Calculated properties

Within r2SCAN with HSE06 band edges, a hydrogen interstitial defect (H_{i}) in Ag3Sn2Si3P6 [I-43m, no. 217] (growth conditions most conducive to defect formation) (remark: further charges may be stable) is found to have a defect formation energy E^f for a mid-gap Fermi level of 1.55 eV. Within r2SCAN+rVV10 with HSE06 band edges, a tellurium antisite on the selenium site (TeSe) in ordered CdTe0.5Se0.5 [I-42d, no. 122] (growth conditions most conducive to defect formation) is found to have a defect formation energy E^f for a mid-gap Fermi level of 0.06 eV. Within r2SCAN with HSE06 band edges, an aluminum vacancy (VAl) in ordered Ga0.5Al1.5O3 [R-3, no. 148] (Wyckoff position 6c at (0, 0, 0.43), growth conditions giving the defect its lowest formation energy) is found to have a defect formation energy E^f for a mid-gap Fermi level of 2.23 eV. A hydrogen interstitial defect (H_{i}) in ZnP4 [P41212, no. 92] (growth conditions most conducive to defect formation) was studied in r2SCAN with HSE06 band edges, where its defect formation energy E^f for a mid-gap Fermi level equals 1.29 eV.